DFT results

Crystal; Space group; Case; Method; Calculated smallest valence-to-conduction band gap at the same k-point [eV]
Cs2SeF4Cl2; I4/m; (101) surface, 17.4 Å thick film; MGGAC; 3.385
NaBi2NbO6; P2_1/c; (010) surface, 12.1 Å thick film; r2SCAN+D3(BJ)-ATM; 3.114